carbon dioxide-III
functional: r2SCAN+rVV10
me*: 0.71 m_0

monoclinic hafnium germanate (space group Cm, #8)
functional: LDA+U
me*: 0.51 m_0